Computed values

iPrNH2 adsorbed on hydroxylated α-Al2O3(0001), with 15.3 bridging OH per nm², coverage 0.73 per nm², intact; r2SCAN+rVV10; net atoms-in-molecules (Bader) charge on the adsorbate 0.02 e; adsorbate-induced shift of the vacuum level -0.13 eV
gas-phase dissociative electron attachment e⁻ + In(NHMe) → In⁻ + NHMe; CCSD(T)//ωB97X-D3(BJ) (remark: not checked against measurements; an atom's spin-orbit lowering may be too small); reaction threshold energy from thermochemistry at 0 K 2.43 eV
Rh atom loss on electron ionization of gas-phase Rh(O2CH) (giving rearranged O2CH⁺ + 2e⁻); ωB97M-V//ωB97X-D3(BJ) (remark: not checked against measurements; a ground state's spin is unsure; an atom's spin-orbit lowering may be too small); reaction threshold energy from thermochemistry at 0 K 11.40 eV
gas-phase oxidative addition Ru(C2H5)Cp(CO) + NH3 → RuH(C2H5)(NH2)Cp(CO); ωB97M-V//ωB97X-D3(BJ); κ_Eck at 100 °C for the highest-lying TS 1.7; κ_Eck at 200 °C for the highest-lying TS 1.4; κ_Eck at 300 °C for the highest-lying TS 1.3; κ_Eck at 400 °C for the highest-lying TS 1.2
gaseous Ir(acac)(cod), acac: acetylacetonate, cod: 1,5-cyclooctadiene; ωB97X-D3(BJ); magnitude of the dipole moment 1.87 D
IrTiSi in Pnma, orthorhombic, r2SCAN-optimized geometry with lattice parameters b < a < c; HSE06 + Boltzmann transport with a constant relaxation time (remark: the same calculation in r2SCAN missed its lab check on Hall coefficients for a constant mean free path; a component's sign depends on the scattering that is assumed); low-field ordinary Hall constant at 295 K for a field applied along the a direction (positive if hole-like) -0.729 ×10⁻¹⁰ m³/C; ordinary RH at 295 K (H ∥ b, low-field limit, negative if electron-like) -1.98 ×10⁻¹⁰ m³/C; low-field ordinary Hall coefficient RH at 295 K for B ∥ c -1.50 ×10⁻¹⁰ m³/C; ordinary Hall effect (OHE) coefficient averaged over orientations at 295 K (weak field, negative for electrons) -1.40 ×10⁻¹⁰ m³/C
LuSi in Cmcm, orthorhombic, r2SCAN-optimized geometry with lattice parameters c < a < b; PBEsol + Boltzmann transport with a constant mean free path (remark: the same calculation in r2SCAN missed its lab check; so anisotropic that a polycrystal's value can lie far from the mean); apparent carrier concentration from the magnitude of the mean Hall coefficient at 295 K 26.3 ×10²² cm⁻³; Hall mobility μH at 295 K per nanometer of mean free path 0.151 cm² V⁻¹ s⁻¹
HfZrO4 in P-1, Ta on Hf's site, an ordered alloy; r2SCAN with HSE06 band edges (remark: this method missed its lab check); q_max (stable charge states) 1 e; lowest thermodynamically stable charge state -1 e
aqueous Hf(OH)3-OHf(OH)3 + H2PO4⁻ reaction (Hf–O cleavage, HfO2 cluster model), microsolvated by 3 extra waters, 1 mol/L etchant, metal binds the entering ligand first; r2SCAN-D4/SMD//B3LYP-D4 (remark: this method missed its lab check; the change with temperature is unreliable; the metal has fewer neighbors than in many solids, so may react far more easily than its film; the metal may hold too few waters; ωB97M-V's barriers on metals are below measured ones; forms with a further bridge, which can be much lower, were left out); log10 of the pseudo-first-order Eyring rate constant per bond in s⁻¹ at 80 °C and 1 mol/L etchant 2.5; log10 of the pseudo-first-order Eyring rate constant per bond in s⁻¹ at 160 °C and 1 mol/L etchant 4.1
PF2 adsorbate on a Ni/Si-terminated NiSi(010) slab (bulk axes b < a < c); rev-vdW-DF2 (remark: this method missed its lab check); ΔEf (vs. HF(g), PH3(g), H2(g)) -1.94 eV
H-capped silicon (100)-(2×1) surface, one H on each atom of the dimers, reaction Si-H* + EtOH → Si-OEt* + H2 (EtOH = ethanol), 1.18 nm² supercell; ωB97M-V//r2SCAN+rVV10 (remark: not checked against measurements); ΔE_rxn (separated reactants → adsorbed products) -0.87 eV; ΔE, separated reactants → separated products -0.79 eV; E_des of the gaseous product 0.08 eV
3C-SiC in F-43m, cubic, Ta_i, charge state +3, free-carrier scattering neglected, defect concentration 1 × 10²⁰ cm⁻³; PBEsol (partly with r2SCAN force constants) + T-matrix and Boltzmann transport (remark: the same calculation in r2SCAN missed its lab check on dopants that give free carriers; the defect's scattering is probably a little low; from a small supercell, whose images affect the defect strongly; rough, as a distortion around the defect is nearly unstable); average phonon-defect scattering rate at 2 THz 17 ns⁻¹; average phonon-defect scattering rate at 3 THz 280 ns⁻¹; average phonon-defect scattering rate at 4 THz 370 ns⁻¹; average phonon-defect scattering rate at 6 THz 160 ns⁻¹; average phonon-defect scattering rate at 8 THz 200 ns⁻¹; average phonon-defect scattering rate at 12 THz 190 ns⁻¹